Computed values

Formula & Case & Method & Remark & Solute segregation energy to the lowest-energy site from a substitutional site in bulk Ru (negative if bound) [eV] \\
\hline
Mo-doped Σ7 (0001) twist grain boundary in hcp Ru & A = 1.33 nm² per solute & r²SCAN & this method missed its lab check & -0.14 \\